Calculated properties

With r2SCAN, we obtain for an O atom (bonded to 2 In, 1 Ga and 1 Zn; 2.73 Å from the defect) at an O vacancy holding two H (charge +2; as one H on metal and a hydroxyl; the missing O was bonded to 2 In and 2 Zn; nearest metals In at 2.1 Å, In at 2.1 Å, Zn at 2.2 Å, Zn at 2.5 Å and Ga at 3.4 Å) in amorphous InGaZnO4 (cooled at 3 K/ps) (remark: such values missed their lab check; a learned potential made the glass) a quadrupole coupling C_Q of ¹⁷O of -2.89 MHz and a field-gradient asymmetry η of 0.18. With LAK on r²SCAN geometries, we obtain for an O atom (bonded to 2 In and 1 Ga; to 2 In and 2 Ga without the defect; 2.08 Å from the defect) at an O vacancy with one H 2.6 Å away (charge -1; as H on metal; the missing O was bonded to 2 In and 1 Ga; the metals nearest to the vacant site are In at 1.4 Å, In at 1.9 Å, Ga at 2.2 Å, In at 3.4 Å and In at 3.4 Å) in In-Ga-O in the amorphous phase (In:Ga at. ratio 2:1) (remark: such values missed their lab check; a learned potential made the glass; metals trap two of the electrons, and in HSE06 such forms are almost never as stable as charge +1) a quadrupole coupling C_Q of ¹⁷O of 4.25 MHz.